interstitial hydrogen in low-density amorphous InGaZnO4 (4.75 g/cm³), site-averaged value by HSE06 (remark: a learned potential made the glass; not checked against measurements; the RPA puts such levels lower in energy; some of its traps are shallow in r2SCAN, and may ionise in a larger cell) → (+/−) level's depth below the conduction band minimum -0.28 eV, EC − ε(+1/-1) after any downhill hop in each charge state -0.28 eV